Simulation summary

[r2SCAN+D3(BJ)] (100) SrO3 surface (space group Aea2), 8.8 Å thick film: surface energy = 0.7 J/m²
[SevenNet-0 (machine-learned potential)] (010) InSc2Y3N6 surface (space group Cmmm), 14.2 Å thick film: surface energy = 1.0 J/m²